the study of a defect (r2SCAN, against HSE06's band edges) gives interstitial Zn in monoclinic LaTaO4 [P21/c] a defect's formation energy in mid-gap, under the growth that favours it of 0.38 eV and an interstitial's formation energy in mid-gap, from its element of 0.38 eV.

the study of a defect (r2SCAN, against HSE06's band edges, with one trapped carrier's self-interaction removed) gives Na on Ca's site in CaGe2O5 [P-1] a defect's formation energy in mid-gap, under the growth that favours it of 0.45 eV.